- MgGa2 (space group P63/mmc): anisotropic Eliashberg theory in PBEsol superconducting critical temperature Tc (anisotropic Migdal–Eliashberg) 1.0 K
- YTe (space group P63/mmc): anisotropic Eliashberg theory in PBEsol superconducting critical temperature Tc (anisotropic Migdal–Eliashberg) 0.3 K [measured: YTe (Fm-3m): superconducting temperature 1.02 K]
- hexagonal AuTaS2 (space group P-6m2, No. 187): anisotropic Eliashberg theory in PBEsol superconducting critical temperature Tc (anisotropic Migdal–Eliashberg) 0.0 K
- tetragonal Ra3Au2 (space group P4/mbm, No. 127): anisotropic Eliashberg theory in PBEsol superconducting critical temperature Tc (anisotropic Migdal–Eliashberg) 0.0 K
- tetragonal SrPdSi3 (space group I4mm, No. 107): anisotropic Eliashberg theory in PBEsol superconducting critical temperature Tc (anisotropic Migdal–Eliashberg) 1.4 K
- orthorhombic CuTeSe (space group Pmn21, No. 31): anisotropic Eliashberg theory in PBEsol superconducting critical temperature Tc (anisotropic Migdal–Eliashberg) 1.7 K [measured: CuTeSe (phase not stated): superconducting temperature 2 K]
- tetragonal AcTc2Si2 (space group I4/mmm, No. 139): anisotropic Eliashberg theory in PBEsol superconducting critical temperature Tc (anisotropic Migdal–Eliashberg) 3.3 K
- cubic LiSc2Tc (space group Fm-3m, No. 225): anisotropic Eliashberg theory in PBEsol superconducting critical temperature Tc (anisotropic Migdal–Eliashberg) 0.0 K
- tetragonal Y4SiAs2Br (space group I4/mmm, No. 139): anisotropic Eliashberg theory in PBEsol superconducting critical temperature Tc (anisotropic Migdal–Eliashberg) 0.0 K
- cubic LuScRu2 (space group Fm-3m, No. 225): anisotropic Eliashberg theory in PBEsol superconducting critical temperature Tc (anisotropic Migdal–Eliashberg) 0.4 K
- tetragonal LuAgBi2 (space group P4/nmm, No. 129): anisotropic Eliashberg theory in PBEsol superconducting critical temperature Tc (anisotropic Migdal–Eliashberg) 0.0 K
- A15 Mo3Ga: anisotropic Eliashberg theory in PBEsol superconducting critical temperature Tc (anisotropic Migdal–Eliashberg) 0.6 K [measured: superconducting temperature 0.76 K (A15)]
- HfBi2 (space group I4/mcm): anisotropic Eliashberg theory in PBEsol superconducting critical temperature Tc (anisotropic Migdal–Eliashberg) 0.0 K
- hexagonal NaBaAu4 (space group P6/mmm, No. 191): anisotropic Eliashberg theory in PBEsol superconducting critical temperature Tc (anisotropic Migdal–Eliashberg) 0.0 K
- rhombohedral Sr2Cu2Ga (space group R-3m, No. 166): anisotropic Eliashberg theory in PBEsol superconducting critical temperature Tc (anisotropic Migdal–Eliashberg) 0.1 K
- tetragonal Hf4RuPd (space group P4/mmm, No. 123): anisotropic Eliashberg theory in PBEsol superconducting critical temperature Tc (anisotropic Migdal–Eliashberg) 0.5 K
- hexagonal SrAlSi (space group P-6m2, No. 187): anisotropic Eliashberg theory in PBEsol superconducting critical temperature Tc (anisotropic Migdal–Eliashberg) 4.8 K [measured: SrAlSi (phase not stated): superconducting temperature 5.1 K]
- cubic Zr3Sb (space group Pm-3n, No. 223): anisotropic Eliashberg theory in PBEsol superconducting critical temperature Tc (anisotropic Migdal–Eliashberg) 11.9 K
- DyIr3B2 (space group P6/mmm): anisotropic Eliashberg theory in PBEsol superconducting critical temperature Tc (anisotropic Migdal–Eliashberg) 6.3 K
- ThCoP (space group I41md): anisotropic Eliashberg theory in PBEsol superconducting critical temperature Tc (anisotropic Migdal–Eliashberg) 0.5 K
- Ti3C2N (space group P63/mmc): anisotropic Eliashberg theory in PBEsol superconducting critical temperature Tc (anisotropic Migdal–Eliashberg) 0.6 K
- Li2AgAl (space group F-43m): anisotropic Eliashberg theory in PBEsol superconducting critical temperature Tc (anisotropic Migdal–Eliashberg) 0.0 K